First-principles data

Crystal; System; Method; Remark; ¹⁷O quadrupole coupling constant (C_Q) [MHz]
amorphous oxide with a metal composition of In:Ga:Zn = 1:4:1; "O atom (bonded to 3 Ga; 3.14 Å from the defect) at interstitial H (charge +1; as a hydroxyl; nearest metals Ga at 2.3 Å, Ga at 2.4 Å, Zn at 2.5 Å, Zn at 2.6 Å and Ga at 3.1 Å)"; HSE06 on r2SCAN geometries; "such values missed their lab check; a learned potential made the glass"; 6.10